compound & symmetry & system & functional & remark & result \\
\hline
rutile GeO₂ & P4₂/mnm & Al–Si defect pair (Al(Ge)–Si(Ge)), charge 0, spin 1/2, about Cs symmetry, nucleus: Ge with 6 O at 1.83 to 2.02 Å, 2.02 Å from the atom with the most spin & HSE06 & the isotropic part lacks core polarization & ⁷³Ge isotropic HF parameter a 5.98 MHz; ⁷³Ge axial hyperfine parameter b (defined by A∥ = a + 2b) 0.27 MHz \\
OH-terminated α-quartz SiO₂(0001) with 9.7 OH nm⁻² as geminal silanols & - & Cl atom (bonded to In; one of 3 alike) of intact adsorbed InCl3, at a coverage of 0.70/nm² & r2SCAN ΔSCF on r2SCAN+rVV10 geometries & its lab check passed, but had no case like this & Cl 2p3/2 binding energy (referenced to the vacuum level of the adsorbate-free surface, calibrated to one measured line) 204.54 eV \\
additional rhodium atom in the amorphous ZrSiO₄ matrix & - & q = -1, average of the lowest-energy sites of the cells & r²SCAN & this method missed its lab check; a learned potential made the glass & shortest interatomic distance from Rh 2.03 Å \\
three-step thermal ALD of CoSi₂ on Co,Si-terminated CoSi₂ (110) with Co(N,N'-dimethylacetamidinate)2 first, SiH₄ second and H₂ third & - & doses: 10 Pa for 2 s then 100 Pa for 10 s then 100 Pa for 10 s, with 5 s purges, Me-amd: N,N'-dimethylacetamidinate & a mean-field microkinetic model on r2SCAN+rVV10//rev-vdW-DF2 (worse than guessing on published processes) & this model missed its lab check; the model has no sink for the precursor's carbon, so any that stays limits growth; the precursor may be bound too weakly, as this method favours another spin & ALD window start temperature (temperature scan 50 to 400 °C) 400 °C \\
Mn/Re(0001) (single adatom, B step, triangular microfacet) & - & - & transition-state theory on r2SCAN+rVV10 & this method missed its lab check on barriers & hop frequency per pathway on the terrace at 25 °C 2.5e+10 s⁻¹; hop frequency per pathway on the terrace at 100 °C 5.8e+10 s⁻¹ \\
a C dangling bond (backed by three Si) near the interface of SiO2 on the polar faces of 4H-SiC (model 3) & - & 0.7 Å into the 4H-SiC from interface 2, the C face, (000-1), of 4H-SiC against SiO2, total charge +1, reaction: C-H → bare C + H in a nearby bond & r2SCAN + harmonic transition-state theory & one path at one site in one model; the bonds that change differ from those named; the products have a lower arrangement; only H's modes are counted; no tunnelling; the same calculation in HSE06 missed its lab check & ratio of reverse rate constants for H and D, kr(H)/kr(D), at 125 °C 3.2; ratio of reverse rate constants for H and D, kr(H)/kr(D), at 400 °C 2.1 \\
clean (110)-oriented InP surface & - & C atom (bonded to 3 F and C; one of 2 alike) of intact adsorbed hexafluoroacetylacetone (enol), at a coverage of 0.68/nm² & PBEsol ΔSCF on r2SCAN+rVV10 geometries & not checked against measurements; less sure, as electrons probably drifted into a level that the hole pulls down & C 1s binding energy shift referenced to gas-phase 1,1,1,5,5,5-hexafluoro-2,4-pentanedione (C bonded to 3 F and C), mean over 2 such atoms -2.30 eV \\
tetragonal BaTiO₃ & P4mm & substitutional Au on the Ti site & DD-RSH-CAM & the perfect host is probably unstable at 0 K; spin-orbit coupling matters here, and is left out; less sure for a partly filled d or f shell & trap level Et − Ev (+1/-1) 1.47 eV; trap depth Ec − Et (+1/-1) 2.85 eV; trap level Et − Ev (-1/-2) 2.31 eV; trap depth Ec − Et (-1/-2) 2.00 eV; trap level Et − Ev (-2/-3) 2.84 eV; trap depth Ec − Et (-2/-3) 1.47 eV \\